First-principles data

## Ba10MnRu4O20 in I4/mmm
r2SCAN+U results
electrons per atom (filled shells, O 2p): 5.1
band centre from the Fermi level (filled shells, O 2p): -3.39 eV

## LaMgGa3 in I-4m2
r2SCAN results
electrons per atom (filled shells, La 5d): 2.2
band centre from the Fermi level (filled shells, La 5d): -2.34 eV
electrons per atom (filled shells, La 4f): 0.2
band centre from the Fermi level (filled shells, La 4f): -1.55 eV
electrons per atom (filled shells, Ga 4s): 1.1
band centre from the Fermi level (filled shells, Ga 4s): -7.00 eV

## Nd2Co3Ge5 in Ibam
r2SCAN results
electrons per atom (filled shells, Nd 5d): 2.4
band centre from the Fermi level (filled shells, Nd 5d): -2.84 eV
electrons per atom (filled shells, Co 3d): 8.0
band centre from the Fermi level (filled shells, Co 3d): -1.60 eV
electrons per atom (filled shells, Ge 4s): 1.4
band centre from the Fermi level (filled shells, Ge 4s): -8.82 eV

## ZnBeTe2 in Pmn21
r2SCAN+rVV10 results
electrons per atom (filled shells, Zn 3d): 10
band centre from the valence band top (filled shells, Zn 3d): -7.12 eV
electrons per atom (filled shells, Te 5s): 1.6
band centre from the valence band top (filled shells, Te 5s): -11.43 eV
electrons per atom (filled shells, Te 5p): 4.6
band centre from the valence band top (filled shells, Te 5p): -2.84 eV

## Nb2Ni9Ga in P4/mmm
r2SCAN results
electrons per atom (filled shells, Ga 4p): 2.7
band centre from the Fermi level (filled shells, Ga 4p): -4.53 eV

## Pr2Ni3Ge5 in Ibam
r2SCAN results
electrons per atom (filled shells, Pr 5d): 2.4
band centre from the Fermi level (filled shells, Pr 5d): -3.06 eV
electrons per atom (filled shells, Ni 3d): 8.9
band centre from the Fermi level (filled shells, Ni 3d): -2.31 eV
electrons per atom (filled shells, Ge 4s): 1.4
band centre from the Fermi level (filled shells, Ge 4s): -9.10 eV

## La8Ir3 in R-3
r2SCAN results
electrons per atom (filled shells, La 5d): 2.1
band centre from the Fermi level (filled shells, La 5d): -1.76 eV
electrons per atom (filled shells, La 4f): 0.2
band centre from the Fermi level (filled shells, La 4f): -1.99 eV
electrons per atom (filled shells, Ir 5d): 7.9
band centre from the Fermi level (filled shells, Ir 5d): -2.86 eV

## RhPtZn4Si2 in P-6m2
r2SCAN results
electrons per atom (filled shells, Si 3p): 3.4
band centre from the Fermi level (filled shells, Si 3p): -4.54 eV

## Sr2ScPt4Zn3 in P-4m2
r2SCAN results
electrons per atom (filled shells, Sc 3d): 1.9
band centre from the Fermi level (filled shells, Sc 3d): -2.62 eV
electrons per atom (filled shells, Pt 5d): 9.3
band centre from the Fermi level (filled shells, Pt 5d): -3.23 eV
electrons per atom (filled shells, Zn 3d): 10
band centre from the Fermi level (filled shells, Zn 3d): -7.24 eV

## La4Ir2Br in R-3m
r2SCAN+rVV10 results
electrons per atom (filled shells, Br 4p): 5.4
band centre from the Fermi level (filled shells, Br 4p): -5.83 eV

## Zr3Ti3GeSi2 in P-62m
r2SCAN results
electrons per atom (filled shells, Ge 4p): 3.2
band centre from the Fermi level (filled shells, Ge 4p): -2.89 eV
electrons per atom (filled shells, Si 3p): 3.1
band centre from the Fermi level (filled shells, Si 3p): -2.59 eV

## NH4NaPO3F·H2O in Pc
r2SCAN+rVV10 results
electrons per atom (filled shells, P 3p): 1.1
band centre from the valence band top (filled shells, P 3p): -4.41 eV
electrons per atom (filled shells, O 2p): 5.1
band centre from the valence band top (filled shells, O 2p): -2.19 eV
electrons per atom (filled shells, N 2p): 4.2
band centre from the valence band top (filled shells, N 2p): -6.62 eV

## RuPO4 in Cmcm
r2SCAN results
electrons per atom (filled shells, Ru 4d): 6.2
band centre from the valence band top (filled shells, Ru 4d): -2.45 eV
electrons per atom (filled shells, P 3p): 1.0
band centre from the valence band top (filled shells, P 3p): -7.56 eV
electrons per atom (filled shells, O 2p): 5.0
band centre from the valence band top (filled shells, O 2p): -5.46 eV

## Ti2VC2 in C2/m
r2SCAN results
electrons per atom (filled shells, Ti 3d): 2.8
band centre from the Fermi level (filled shells, Ti 3d): -2.59 eV
electrons per atom (filled shells, V 3d): 3.8
band centre from the Fermi level (filled shells, V 3d): -2.09 eV
electrons per atom (filled shells, C 2p): 3.4
band centre from the Fermi level (filled shells, C 2p): -3.54 eV

## CsRh(SO4)2 in P-3
r2SCAN results
electrons per atom (filled shells, O 2p): 4.9
band centre from the valence band top (filled shells, O 2p): -4.11 eV

## LiBH4 in Pnma
r2SCAN results
electrons per atom (filled shells, B 2p): 2.9
band centre from the valence band top (filled shells, B 2p): -1.05 eV
electrons per atom (filled shells, H 1s): 1.0
band centre from the valence band top (filled shells, H 1s): -2.25 eV